Calculated properties

formula & system & method & remark & result \\
\hline
a shorted capacitor of polar (Pca21) Hf0.5Zr0.5O2 (001) between W(110) electrodes & 8 cation planes thick, ordered alloy, bcc W strained to fit the film, single domain, polarization counted from cubic fluorite, with Si in place of all the outermost cations at its top interface, polarized toward the top interface, planes counted from the interface that the polarization points away from & r²SCAN+rVV10 & not checked against measurements & mean cation Bader charge in cation plane 7 2.67 e; mean cation Bader charge in cation plane 8 2.18 e \\
a shorted capacitor of polar (Pca21) Hf0.5Zr0.5O2 (001) between Mo(110) electrodes & 8 cation planes thick, ordered alloy, bcc Mo strained to fit the film, single domain, polarization counted from cubic fluorite, with Si in place of all the outermost cations at its top interface, polarized away from the top interface, planes counted from the interface that the polarization points away from & r²SCAN+rVV10 & not checked against measurements & mean cation Bader charge in cation plane 7 2.66 e; mean cation Bader charge in cation plane 8 2.27 e \\
shorted capacitor of wurtzite Al0.67Sc0.33N (0001) on Ti-ended TiN(111) and under Al(111) & 8 cation planes thick, ordered alloy with zigzag chains of the rarer cation, rock-salt TiN and fcc Al strained to fit the film, abrupt single-domain model, polarized away from the top interface, planes counted from the interface that the polarization points away from & r²SCAN+rVV10 & not checked against measurements; the bottom electrode is strained by up to 5.6%; an electrode reconstructed & mean cation Bader charge in cation plane 7 2.22 e; mean cation Bader charge in cation plane 8 1.75 e \\
(001)-oriented SrRuO₃/P4mm-PbTiO₃/SrRuO₃ heterostructure with SrO-terminated electrodes under short-circuit boundary conditions & single-domain TiO₂-terminated slab at -2% biaxial misfit strain, 17 cation layers thick, cubic perovskite SrRuO₃ constrained to the slab's in-plane lattice, abrupt contacts, polarization directed away from the contact where layer numbering starts & r²SCAN+rVV10 & not checked against measurements & mean cation Bader charge in cation plane 7 2.30 e; mean cation Bader charge in cation plane 8 1.44 e; mean cation Bader charge in cation plane 9 2.30 e; mean cation Bader charge in cation plane 10 1.44 e; mean cation Bader charge in cation plane 11 2.30 e; mean cation Bader charge in cation plane 12 1.44 e \\
ferroelectric Pca2_1 ZrO₂(001) film sandwiched between W(110) electrodes under short-circuit conditions & 8 cation planes thick, bcc W strained to fit the film, abrupt single-domain model, polarization counted from cubic fluorite, planes counted from the interface that the polarization points away from & r²SCAN+rVV10 & not checked against measurements & mean cation Bader charge in cation plane 7 2.67 e; mean cation Bader charge in cation plane 8 2.29 e \\
ferroelectric Pca2_1 Hf₀.₅Zr₀.₅O₂(001) film sandwiched between Ti-terminated TiN(111) electrodes under short-circuit conditions & 8 cation planes thick, ordered alloy, rock-salt TiN strained to fit the film, abrupt single-domain model, polarization counted from cubic fluorite, with 1/6 O removed for each outermost cation at its top interface, polarized toward the top interface, planes counted from the interface that the polarization points away from & r²SCAN+rVV10 & not checked against measurements & mean cation Bader charge in cation plane 7 2.63 e; mean cation Bader charge in cation plane 8 1.75 e \\